{"formula": "MgAgCl₃", "sg": "No. 162", "case": "Cu_Mg defect, 1 in every 6 substituted", "xc": "DD-r2SCANH", "calculated gap between filled and empty levels [eV]": 4.073, "net spin moment of the cell [μB]": 1, "largest spin moment on one atom [μB]": 0.732}
{"formula": "K₂PbSSe", "sg": "No. 11", "case": "(010) surface plane, film 4.3 angstroms in thickness", "xc": "optB88-vdW", "ionization potential [eV]": 3.80}
{"formula": "Si₄CGe₃", "sg": "No. 25", "case": "Pb_Si defect (site 8 of 8), doped with 6.25% lead", "xc": "r²SCAN", "lattice constant a [Å]": 3.729, "lattice constant b [Å]": 3.780, "lattice constant c [Å]": 21.40, "mean distance from the doped site to its 2 nearest neighbours [Å]": 2.471, "change in volume per atom [%]": 2.720}
{"formula": "AlBN2", "sg": "P-4m2", "xc": "HSE06", "volume [Å³ per atom]": 7.9}